Calculated properties

Calculations on vacancy-compensated Er-doped Pca2₁ ZrO2, Er on 6.25% of cation sites and vacancies on 1.56% of O sites (uniform switching with polar-spacer interchange, (111) film, ε_biax = +2%, one quasirandom Zr30Er2O63 cell) with PBEsol (remark: not checked against measurements) yield a switching barrier of 15.6 meV per formula unit, an energy of the reversed state relative to the start, with the dopants left in place of 8.9 meV per formula unit and a spontaneous polarization (half the charge switched along c) of 41.5 μC/cm².
With PBEsol, we obtain for vacancy-compensated Gd-doped Pca2₁ HfO2, Gd on 6.25% of cation sites and vacancies on 1.56% of O sites (uniform switching with polar-spacer interchange, (111) film, ε_biax = -1%, one quasirandom Hf30Gd2O63 cell) (remark: not checked against measurements) a switching barrier of 61.9 meV per formula unit, an energy of the reversed state relative to the start, with the dopants left in place of 19.2 meV per formula unit and a spontaneous polarization (half the charge switched along c) of 51.7 μC/cm².
Calculations on polar orthorhombic (Pca21) HfO2 with Y on 12.5% of the cation sites and compensating vacancies on 3.12% of the O sites, with the dopants clustered on neighbouring sites (stress-free, Hf28Y4O62 cell, uniform polarization reversal with oxygen crossing the cation planes, through Pbcm) with HSE06 on r²SCAN+rVV10 geometries (remark: not checked against measurements) yield a switching barrier of 203.9 meV per formula unit.
Calculations on polar orthorhombic (Pca21) ZrO2 with Sr on 6.25% of the cation sites and Nb on 12.5% of the cation sites (stress-free, one quasi-random Zr26Nb4Sr2O64 cell, uniform polarization reversal through the tetragonal structure) with PBEsol (remark: not checked against measurements; the tetragonal structure is distorted) yield a switching barrier of 27.9 meV per formula unit, an energy of the reversed state relative to the start, with the dopants left in place of -15.0 meV per formula unit and a spontaneous polarization (half the charge switched along c) of 50.9 μC/cm².
Calculations on wurtzite AlN with 4.17% of the anions replaced by As (Al48N46As2 cell at zero stress, most favorable ferroelectric switching path found without constraints in 48 formula units) with PBEsol (remark: not checked against measurements) yield a switching barrier of 91.9 meV per formula unit.
With r²SCAN+rVV10, we obtain for nitrogen-doped polar orthorhombic ZrO2 (space group Pca2_1), N on 3.12% of anion sites, compensating V_O on 1.56% of O sites (biaxially strained (-2%) (001) film, Zr32O61N2 cell, single-domain reversal with O anions crossing the cation planes, through the Pbcm structure) (remark: not checked against measurements) a switching barrier of 128.5 meV per formula unit, an energy of the reversed state relative to the start, with the dopants left in place of 19.6 meV per formula unit and a spontaneous polarization (half the charge switched along c) of 65.2 μC/cm².
Calculations on GaN (wurtzite), Zn content 16.7% and Hf content 16.7% of cation sites ((0001)-oriented film at +2% epitaxial strain, biaxial, one Ga32Zn8Hf8N48 special quasirandom structure, uniform switching through the hexagonal layered (h-BN-type) phase) with HSE06 on r²SCAN+rVV10 geometries (remark: not checked against measurements) yield a switching barrier of 296.6 meV per formula unit.
Calculations on the polar o-phase of Hf0.5Zr0.5O2 (Pca2₁) ((011)-oriented film at 0% epitaxial strain, biaxial, one Hf16Zr16O64 special quasirandom structure, uniform switching through the t-phase) with r2SCAN (remark: not checked against measurements) yield a switching barrier of 62.3 meV per formula unit and a spontaneous polarization (half the charge switched along c) of 52.0 μC/cm².
With PBEsol, we obtain for vacancy-compensated Y-doped Pca2₁ HfO2, Y on 6.25% of cation sites and vacancies on 1.56% of O sites ((111) epitaxial film, 0% biaxial strain, alloy modeled by one Hf30Y2O63 SQS, polarization reversal of 32 formula units along the lowest path found without constraints) (remark: not checked against measurements) a switching barrier of 41.0 meV per formula unit.
Calculations on vacancy-compensated Zn-doped Pca2₁ ZrO2, Zn on 3.12% of cation sites and vacancies on 1.56% of O sites (uniform switching with polar-spacer interchange, (001) film, ε_biax = 0%, one quasirandom Zr31ZnO63 cell) with HSE06 on r²SCAN+rVV10 geometries (remark: not checked against measurements) yield a switching barrier of 35.9 meV per formula unit.
Calculations on Sc/Mo co-substituted Pca2₁ ZrO2 (Sc on 12.5% of cation sites, Mo on 6.25% of cation sites) (stress-free boundary conditions, one quasirandom Zr26Sc4Mo2O64 simulation cell, whole-cell polarization switching that swaps polar and spacer layers) with HSE06 on r²SCAN+rVV10 geometries (remark: not checked against measurements; the band's highest image may be no saddle; may be too low, as this method's own top may lie elsewhere; another path to the same state is lower) yield a switching barrier of 2.7 meV per formula unit.
Calculations on polar orthorhombic (Pca21) ZrO2 with Ge on 3.12% of the cation sites and Ti on 3.12% of the cation sites (stress-free, one quasi-random Zr30GeTiO64 cell, uniform polarization reversal with oxygen crossing the cation planes, through Pbcm) with LDA (remark: not checked against measurements) yield a switching barrier of 124.9 meV per formula unit, an energy of the reversed state relative to the start, with the dopants left in place of -0.7 meV per formula unit and a spontaneous polarization (half the charge switched along c) of 70.9 μC/cm².
Calculations on wurtzite GaN with 2.08% of the anions replaced by P (Ga48PN47 cell at zero stress, most favorable ferroelectric switching path found without constraints in 48 formula units) with PBEsol (remark: not checked against measurements) yield a switching barrier of 109.8 meV per formula unit.
With r2SCAN, we obtain for GaN (wurtzite), Li content 12.5% and Hf content 25% of cation sites (σ = 0, Ga30Hf12Li6N48 SQS (one configuration), lowest path found for P reversal of 48 f.u., no constraint on the path) (remark: not checked against measurements) a switching barrier of 64.8 meV per formula unit.
With r²SCAN+rVV10, we obtain for wurtzite AlN with In on 16.7% of the cation sites and Gd on 16.7% of the cation sites (stress-free, one quasi-random Al32In8Gd8N48 cell, lowest unconstrained path found for polarization reversal in 48 formula units) (remark: not checked against measurements) a switching barrier of 64.9 meV per formula unit.
With HSE06 on r²SCAN+rVV10 geometries, we obtain for AlN (wurtzite), Sr content 8.33% and Ti content 8.33% of cation sites (unstressed, one Al40Sr4Ti4N48 SQS, uniform polarity inversion across the flat-layer hexagonal state) (remark: not checked against measurements) a switching barrier of 259.5 meV per formula unit.